Fe<sub>2</sub>Rh (space group Cmmm) / r2SCAN meta-GGA / net magnetic moment μ 2.3 Bohr magnetons per atom
Cu3GeO5 (space group P-1) / r2SCAN meta-GGA / net magnetic moment μ 0.0 Bohr magnetons per atom
Be<sub>7</sub>B<sub>2</sub>C<sub>3</sub> (space group R3m) / r2SCAN meta-GGA / net magnetic moment μ 0.0 Bohr magnetons per atom
Nb<sub>5</sub>Si<sub>2</sub> (space group Fmmm) / r2SCAN meta-GGA / net magnetic moment μ 0.0 Bohr magnetons per atom